formula & space group & system & method & remark & computed band gap [eV] \\
\hline
Zr3Lu & P4/mmm, No. 123 & - & r2SCAN+SOC & - & 0.00 \\
GaAu2Y3 & P4/mmm, No. 123 & +1.5% uniaxial strain along [100], other dimensions held & DFT-r2SCAN & - & 0.00 \\
AlIn4P4Sb & Imm2, No. 44 & +0.75% uniaxial strain along [010] & DFT-r2SCAN & - & 0.71 \\
Zn2Mg2S2SeTe & Pm, No. 6 & - & DFT-HSE06 & - & 2.61 \\
VF3 & Pm-3m, No. 221 & - & rSCAN & doubtful: the run may have ended in a false, metastable or unconverged electronic or spin state & 0.00 \\
Pb3SSe2 & P-3m1 & - & vdW-DF3-opt2 & - & 0.33 \\
HgHfF6 & R-3 & - & DFT-r2SCAN & doubtful: it relaxed to a cell whose proportions differ from the given one's by over 8% & 4.22 \\
GaInCuAuSe4 & I-4, No. 82 & - & DFT-HSE06 & - & 0.59 \\
ScAl3N4 & Amm2 & - & rev-vdW-DF2 & - & 2.88 \\
Nb3Zr3N4 & R32, No. 155 & on the lattice of Zr3Mo3N4 & DFT-r2SCAN & - & 0.00 \\
AlGaSrTeSe3 & Aem2, No. 39 & on the lattice of SrInAlTeSe3 & DFT-HSE06 & - & 2.02 \\
Ge2SiN4 & R3m & - & DFT-HSE06 & - & 3.30 \\
Ag2Al2STeSe2 & C2 & +1% biaxial strain in the (001) plane & DFT-HSE06 & - & 2.28 \\
elpasolite LaLiCs2Cl6 & - & - & DFT (LDA) & - & 4.79 \\
AlCu2 & Cmcm, No. 63 & - & r2SCAN+SOC & - & 0.00 \\
GaIn2Te2Se & P-3m1, No. 164 & - & HSEsol & - & 0.00 \\